Simulation summary

compound; symmetry; system; method; remark; result
(11-20) AgCo3 surface; #187; film thickness 5.2 Å; r2SCAN; doubtful; spin polarization near the Fermi level -54.22 %
(010) La3PSe2 surface; #12; film thickness 19.1 Å; HSE06; -; vacuum work function 2.44 eV
Fe2MnGe; #216; -; PBEsol; -; incompressibility 231 GPa
Pb6Se5Te; #164; -; PBEsol; doubtful: the gap is so narrow that the bands may be inverted; electron band mass 0.11 m_e
rhombohedral CdUO4; -; Cd-site Ag (AgCd), 1 out of 4; mBEEF; doubtful: it includes the strain energy of another functional's geometry; substitution energy E_sub 2.68 eV
Cu2AgPS4; #31; Ag-site Cd (CdAg), 1 out of 4; vdW-DF3-opt1; doubtful: it includes the strain energy of another functional's geometry; substitution energy E_sub 0.45 eV
SrZn2Al5; Immm; -; r2SCAN; doubtful; electronic DOS in a window of about ±0.4 eV centered on the Fermi energy 0.252 states/eV per atom
(10-10) Mg2BaLi2Si2 surface; #166; film thickness 6.5 Å; r2SCAN; doubtful: it includes the strain energy of another functional's geometry; surface energy 1.00 J m-2
Cr4LaSe8; #166; Cr-site vanadium (site 2 of 2), 1 out of 8; HSE06; -; "total magnetic moment per cell 21.25 μ_B; maximum local spin moment 3.099 μ_B"
ZrHf3N4; #187; neutral Zr vacancy defect (VZr), calculated in a cell of 32 atoms; BEEF-vdW; -; electronic DOS in a window of about ±0.4 eV centered on the Fermi energy 0.254 states/eV per atom
AsP; -; As-site Zn (ZnAs) in a sheet, 1 out of 16; PBEsol; -; substitution energy E_sub 0.99 eV
PtZn3; C2/m; neutral Pt-on-Zn antisite (site 3 of 3), 32-atom cell, Pt-rich; HSE06; doubtful: it includes the strain energy of another functional's geometry; E_f -1.35 eV
Cd3Sn2SeTe4; #139; -; PET-OMAD-S (machine-learned potential); -; mean atomic volume 27.6 A^3/atom
Au2Sn; I4/mmm; (101) surface, 13.6 Å film; r2SCAN+SOC; -; electronic DOS in a window of about ±0.2 eV centered on the Fermi energy 0.330 states/eV per atom
(110) Pb3SSeTe surface; #11; film thickness 7.7 Å; PET-MAD-S 1.6 (machine-learned potential); -; surface energy 0.26 J m-2
Al3Cu2NiIr2; #35; Ni-site Co (CoNi), 1 out of 4; SevenNet-0 (machine-learned potential); -; substitution energy E_sub 0.42 eV